Within hybrid DFT (HSE06), a neutral P interstitial in ScNi2P2 (space group P-3m1) (30-atom cell) is found to have an electronic DOS in a window of about ±0.4 eV centered on the Fermi energy of 0.444 states/eV per atom. Within hybrid DFT (HSE06), ScZrZn₂ (space group Fm3̄m) is found to have an electronic DOS in a window of about ±0.2 eV centered on the Fermi energy of 0.597 states/eV per atom and an avg. Fermi velocity v_F of 3.569 10⁵ m/s. As measured, bulk LuCu2Si2 (I4/mmm) has a band gap of 0 eV (a metal, no gap). Within HSEsol+SOC, a (100) slab of LuCu₂Si₂ (space group I4/mmm) (7.7 Å film) is found to have a computed VBM–CBM gap of 0.00 eV. Within DFT (PBEsol), Ti₃SiC (space group Pnma) is found to have an electronic DOS in a window of about ±0.4 eV centered on the Fermi energy of 0.629 states/eV per atom, a polycrystalline shear modulus in the Voigt-Reuss-Hill approximation of 118.7 GPa, an isotropic Young's modulus in the Voigt–Reuss–Hill (VRH) scheme of 289.4 GPa, a Hill-averaged Poisson ratio of 0.219, a longitudinal sound velocity v_l (polycrystalline) of 8.430 km/s and an aggregate shear-wave velocity V_S of 5.059 km/s. Within hybrid DFT (HSE06), the (100) surface of SrAl2Te4 (space group I422) (12.3 Å film) is found to have an ionisation energy of 6.08 eV. The (10-10) surface of WCr2 (space group P63/mmc) (4.1 Å film) was studied in DFT (r2SCAN), where its surface energy equals 3.59 J/m². Within SOGGA11, a neutral Ni vacancy in PtNi4 (space group I4/m) (30-atom cell) is found to have an electronic DOS in a window of about ±0.4 eV centered on the Fermi energy of 1.606 states/eV per atom, a spin polarisation of the electronic states near the Fermi level of -48.88 %, a total magnetization of the cell of 16.54 μ_B and a maximum site-projected spin moment of 0.693 μ_B. Experimentally, SiO2 (phase not stated) has a formation enthalpy of -217.7 kcal/mol (298 K, crystalline). SiO₂ (space group C2/m) was studied in vdW-DF2 (remark: doubtful: it includes the strain energy of another functional's geometry), where its E_form equals -2.92 eV/atom. Cd2SnPbAs2Sb2 (space group C2) was studied in AM05, where its electronic DOS in a window of about ±0.4 eV centered on the Fermi energy equals 0.151 states/eV per atom and its enthalpy of mixing ΔH_mix from the I212121 end members CdSnAsSb and CdPbAsSb equals -0.171 meV atom⁻¹. Cl_Te in Sc₂AsTe (space group R3̄m) (1 in 7) was studied in DFT (LDA) (remark: doubtful: it includes the strain energy of another functional's geometry), where its substitution energy E_sub equals -0.44 eV. Within DFT (r2SCAN), W2Cr (space group I4/mmm) is found to have a cell volume per atom of 14.5 Å³/atom. Within DFT (r2SCAN), a (100) slab of Cs₂NiH₄ (space group I4/mmm) (9.1 Å film) is found to have an ionisation energy of 2.95 eV. A neutral Pt vacancy (5-fold site) in Ba2Pt3AuGa4 (space group P-4m2) (30-atom cell, from the pure elements) was studied in DFT (PBEsol), where its ΔE_f equals 1.97 eV. Within DFT (LDA), the (100) surface of HfCoAs (space group Pnma) (9.6 Å film) is found to have an electronic DOS in a window of about ±0.2 eV centered on the Fermi energy of 0.670 states/eV per atom. Within DFT (PBEsol), Hf₅RuZn₄ (space group P4/mmm) is found to have a computed electronic gap between occupied and empty levels of 0.000 eV. Within DFT (LDA), Hg substituting for In in InAl6Sb7 (space group R3m) (1 in 4) (remark: doubtful) is found to have a computed largest gap near E_F of 0.506 eV. Within DFT (r2SCAN), Ru_Pb in tetragonal PbTiO₃ (1 in 8) is found to have a lattice parameter along the a axis of 3.875 angstrom, a unit cell dimension c of 4.370 angstrom, a mean distance between the dopant and its 8 nearest neighbours of 2.448 angstrom and a ΔV/V (per-atom volumes) of -0.915 %. A (001) slab of CoNi₂Al₂ (space group I4/mmm) (7.2 Å film) was studied in DFT (r2SCAN), where its electronic DOS in a window of about ±0.2 eV centered on the Fermi energy equals 0.677 states/eV per atom. A sheet of V2CdCl6 (space group C2/m) (2 layers) was studied in hybrid DFT (HSE06) (remark: not the ground state), where its computed VBM–CBM gap equals 3.46 eV. La substituting for Sr in Sr2FeAuO6 (space group R-3) (1 in 6) was studied in r2SCAN+rVV10 (remark: not the ground state), where its total magnetization of the cell equals 14 μ_B and its maximum site-projected spin moment equals 3.728 μ_B. V_Zn⁰ (site 2 of 3) in MgAu₆Zn₅ (space group C2/m) (24-atom cell, from the pure elements) was studied in r2SCAN+SOC (remark: doubtful: it includes the strain energy of another functional's geometry), where its ΔE_f equals 0.56 eV. Pd_Ga in zinc-blende GaP (space group F4̄3m) (1 in 27) was studied in DFT (PBEsol) (remark: doubtful), where its total magnetization of the cell equals 0.233 μ_B and its maximum site-projected spin moment equals 0.046 μ_B. Within r2SCAN+SOC, Cu_Rh (site 2 of 2) in NbRh (space group P2/m) (1 in 12) is found to have an electronic DOS in a window of about ±0.4 eV centered on the Fermi energy of 0.878 states/eV per atom. Ga_Ge in Y₃Al₄Ge₂ (space group P31m) (1 in 6) was studied in DFT (r2SCAN), where its substitution energy E_sub equals 0.20 eV.